Computed values

- bare Cu(100) surface, C atom (bonded to 3 C and Ru) of intact adsorbed Ru(EtCp)2, θ = 0.99 nm⁻²: r²SCAN+rVV10 (remark: partly dissociated, with a bond stretched by over 18%) shortest C–C bond length 1.42 angstrom, maximum C–C bond length 1.49 angstrom, length of the C–Ru bond 2.22 angstrom, Δz above the uppermost heavy atom of the adsorbate-free surface 3.3 angstrom
- clean C54 TiSi2(001) surface, C atom (bonded to 4 C) of intact adsorbed dicobalt hexacarbonyl tert-butylacetylene, θ = 0.64 nm⁻²: r²SCAN+rVV10 (remark: the thin slab distorts; the surface is metastable, as it has a lower form; partly dissociated, with a bond stretched by over 18%) shortest C–C bond length 1.51 angstrom, maximum C–C bond length 1.54 angstrom, Δz above the uppermost heavy atom of the adsorbate-free surface 4.6 angstrom
- diamond(100)-2×1, clean, symmetric-dimer model, surface C atom (bonded to 3 C, and to C of the adsorbate; 0.1 Å above the adsorbate-free surface's top heavy atom; one of 3 alike) beside intact adsorbed acetylacetone (enol), θ = 0.99 nm⁻²: r²SCAN+rVV10 (remark: at best metastable, as a reacted form is lower) shortest C–C bond length 1.53 angstrom, maximum C–C bond length 1.59 angstrom, C–C bond length to the adsorbate 1.59 angstrom